Computed values

Q: What does DFT (r2SCAN) give for substitutional C on a Si site at the C54 TiSi2(001)/N-terminated wurtzite AlN(000-1) coincidence interface (one solute atom per 0.79 nm², matched at 4:9 surface cells, rotated by 0.1°, AlN strained by 2.5% and 1.9%, with a the shortest axis and c the longest) (remark: not checked against measurements; an idealized interface, with no sites tried inside the AlN; a lower, rearranged form isn't counted; the solute relaxes over 1 Å off that site)?
A: The segregation energy from its most stable form, off the lattice sites beside an empty Si site, in bulk TiSi2 (negative if bound) (most stable site) is -2.05 eV.